DFT results

At the r²SCAN+rVV10 with HSE06 band edges level, P-4m2 InGaSb2(112) [zincblende (110)] on I-42d AgGaTe2(110), fit 2 (remark: not checked against measurements) shows an Ev(InGaSb2) - Ev(AgGaTe2) of 0.58 eV and an Ec(InGaSb2) - Ec(AgGaTe2) of -0.36 eV.
According to r²SCAN+rVV10 with HSE06 band edges, rhombohedral Ba3Nb2O8 (0001) grown on tetragonal HfO2 (101) has an Ev(Ba3Nb2O8) - Ev(HfO2) of -0.68 eV and an Ec(Ba3Nb2O8) - Ec(HfO2) of -0.80 eV.
At the DFT-HSE06 level, tetragonal ZnGeAs2 (101) grown on tetragonal CuGaSe2 (101), lattice match 2 (remark: this method missed its lab check) shows an Ev(ZnGeAs2) - Ev(CuGaSe2) of 0.06 eV and an Ec(ZnGeAs2) - Ec(CuGaSe2) of -0.26 eV.
At the r²SCAN+rVV10 with HSE06 band edges level, monoclinic ZrS3 (001) grown on trigonal Se (10-10) shows an Ev(ZrS3) - Ev(Se) of -1.23 eV and an Ec(ZrS3) - Ec(Se) of -0.84 eV.
At the r²SCAN+rVV10 with HSE06 band edges level, orthorhombic BaTiO3 (010) grown on cubic Sc4C3 (110) shows an Ev(BaTiO3) - Ev(Sc4C3) of -4.11 eV and an Ec(BaTiO3) - Ec(Sc4C3) of -1.57 eV.
As measured, the interface of Ge with Al2O3 has a conduction band offset of 2.1 eV (Al2O3's edge is the higher, ALD film, internal photoemission). According to r²SCAN+rVV10 with HSE06 band edges, cubic Ge (100) grown on monoclinic Al2O3 (100) has an Ev(Ge) - Ev(Al2O3) of 3.10 eV and an Ec(Ge) - Ec(Al2O3) of -2.86 eV.
According to r²SCAN+rVV10 with HSE06 band edges, 2H-AgAlO2 (10-10) grown on rhombohedral MoS2 (0001) has an Ev(AgAlO2) - Ev(MoS2) of -0.76 eV and an Ec(AgAlO2) - Ec(MoS2) of 0.71 eV.
According to r²SCAN+rVV10 with HSE06 band edges, rhombohedral SnSb2Te4 (0001) grown on tetragonal TeO2 (110) has an Ev(SnSb2Te4) - Ev(TeO2) of 1.11 eV and an Ec(SnSb2Te4) - Ec(TeO2) of -2.79 eV.
At the r²SCAN+rVV10 with HSE06 band edges level, tetragonal YPO4 (110) grown on orthorhombic CaNb2O4 (010) shows an Ev(YPO4) - Ev(CaNb2O4) of -6.70 eV and an Ec(YPO4) - Ec(CaNb2O4) of -0.92 eV.
According to r²SCAN+rVV10 with HSE06 band edges, cubic InP (100) grown on rock-salt MgO (100) has an Ev(InP) - Ev(MgO) of 2.35 eV and an Ec(InP) - Ec(MgO) of -2.96 eV.
At the r²SCAN+rVV10 with HSE06 band edges level, rhombohedral KHoS2 (10-14) grown on trigonal SrMg2As2 (0001) (remark: 4f levels left out) shows an Ev(KHoS2) - Ev(SrMg2As2) of -1.58 eV and an Ec(KHoS2) - Ec(SrMg2As2) of -0.25 eV.
At the r²SCAN+rVV10 with HSE06 band edges level, orthorhombic AlInN2 (010) [wurtzite (10-10)] grown on monoclinic YNbO4 (010) shows an Ev(AlInN2) - Ev(YNbO4) of 2.40 eV and an Ec(AlInN2) - Ec(YNbO4) of -0.27 eV.
At the r²SCAN+rVV10 with HSE06 band edges level, tetragonal BaTe3 (100) grown on cubic CdTe (111)B shows an Ev(BaTe3) - Ev(CdTe) of -0.30 eV and an Ec(BaTe3) - Ec(CdTe) of -0.21 eV.
According to r²SCAN+rVV10 with HSE06 band edges, tetragonal MgSiAs2 (101) grown on orthorhombic Sr2Ta2O7 (010) has an Ev(MgSiAs2) - Ev(Sr2Ta2O7) of 3.40 eV and an Ec(MgSiAs2) - Ec(Sr2Ta2O7) of 0.80 eV.
At the r²SCAN+rVV10 with HSE06 band edges level, C2/m As2Te3(001) on P-3m1 SrZn2P2(0001) shows an Ev(As2Te3) - Ev(SrZn2P2) of -0.38 eV and an Ec(As2Te3) - Ec(SrZn2P2) of -1.16 eV.
According to r²SCAN+rVV10 with HSE06 band edges, orthorhombic Ta3N5 (001) grown on rhombohedral KBrO3 (11-20) has an Ev(Ta3N5) - Ev(KBrO3) of 1.83 eV and an Ec(Ta3N5) - Ec(KBrO3) of -0.72 eV.
According to r²SCAN+rVV10 with HSE06 band edges, R-3m RbDyO2(0001) on Pn-3m SiC2N4(110) (remark: 4f levels left out) has an Ev(RbDyO2) - Ev(SiC2N4) of 1.65 eV and an Ec(RbDyO2) - Ec(SiC2N4) of 1.13 eV.
At the r²SCAN+rVV10 with HSE06 band edges level, F-43m ZnS(100) on Fdd2 TiP2S6(100) shows an Ev(ZnS) - Ev(TiP2S6) of 1.27 eV and an Ec(ZnS) - Ec(TiP2S6) of 2.35 eV.
According to r²SCAN+rVV10 with HSE06 band edges, cubic CdS (110) grown on orthorhombic Sr2PdO3 (001) has an Ev(CdS) - Ev(Sr2PdO3) of -0.70 eV and an Ec(CdS) - Ec(Sr2PdO3) of -0.62 eV.
At the r²SCAN+rVV10 with HSE06 band edges level, Fd-3m Ca2Ta2O7(110) on R-3m CdCN2(01-12) shows an Ev(Ca2Ta2O7) - Ev(CdCN2) of -0.20 eV and an Ec(Ca2Ta2O7) - Ec(CdCN2) of -0.09 eV.
At the r²SCAN+rVV10 with HSE06 band edges level, Pnma Ca2Si(001) on I4/mmm Nd2O2Te(101) (remark: 4f levels left out) shows an Ev(Ca2Si) - Ev(Nd2O2Te) of 2.01 eV and an Ec(Ca2Si) - Ec(Nd2O2Te) of 0.52 eV.
At the r²SCAN+rVV10 with HSE06 band edges level, tetragonal PbTiO3 (100) grown on cubic TiPtGe (110) shows an Ev(PbTiO3) - Ev(TiPtGe) of -2.29 eV and an Ec(PbTiO3) - Ec(TiPtGe) of -0.93 eV.
According to r²SCAN+rVV10 with HSE06 band edges, cubic SrO (100) grown on tetragonal BaTiO3 (100) has an Ev(SrO) - Ev(BaTiO3) of 0.18 eV and an Ec(SrO) - Ec(BaTiO3) of 1.67 eV.
At the r²SCAN+rVV10 with HSE06 band edges level, orthorhombic BaCl2 (100) grown on tetragonal SnO2 (100) shows an Ev(BaCl2) - Ev(SnO2) of 0.27 eV and an Ec(BaCl2) - Ec(SnO2) of 3.67 eV.
At the r²SCAN+rVV10 with HSE06 band edges level, post-perovskite CaPtO3 (010) grown on hexagonal WS2 (0001) shows an Ev(CaPtO3) - Ev(WS2) of 0.13 eV and an Ec(CaPtO3) - Ec(WS2) of 1.73 eV.
According to r²SCAN+rVV10 with HSE06 band edges, cubic BP (110) grown on trigonal BeF2 (10-11) has an Ev(BP) - Ev(BeF2) of 6.33 eV and an Ec(BP) - Ec(BeF2) of -2.78 eV.
At the r²SCAN+rVV10 with HSE06 band edges level, monoclinic AlGa3N4 (010) [wurtzite (11-20)] grown on tetragonal InGaP2 (100) [zincblende (110)] shows an Ev(AlGa3N4) - Ev(InGaP2) of -1.32 eV and an Ec(AlGa3N4) - Ec(InGaP2) of 0.63 eV.
At the r²SCAN+rVV10 with HSE06 band edges level, P4/nmm LaOCl(001) on I-42m Cu2ZnGeSe4(001) shows an Ev(LaOCl) - Ev(Cu2ZnGeSe4) of -3.06 eV and an Ec(LaOCl) - Ec(Cu2ZnGeSe4) of 1.74 eV.
According to r²SCAN+rVV10 with HSE06 band edges, orthorhombic NaAlF4 (010) grown on hexagonal ZnO (11-20) has an Ev(NaAlF4) - Ev(ZnO) of -3.54 eV and an Ec(NaAlF4) - Ec(ZnO) of 3.23 eV.
At the r²SCAN+rVV10 with HSE06 band edges level, I4/mmm CaO2(001) on P21/m TiS3(001) shows an Ev(CaO2) - Ev(TiS3) of -0.58 eV and an Ec(CaO2) - Ec(TiS3) of 3.44 eV.
At the r²SCAN+rVV10 with HSE06 band edges level, wolframite InNbO4 (110) grown on zinc-blende ZnTe (110) shows an Ev(InNbO4) - Ev(ZnTe) of -2.78 eV and an Ec(InNbO4) - Ec(ZnTe) of 0.05 eV.
According to r²SCAN+rVV10 with HSE06 band edges, cubic Gd2O3 (110) grown on cubic PbSe (110) (remark: 4f levels left out) has an Ev(Gd2O3) - Ev(PbSe) of -2.31 eV.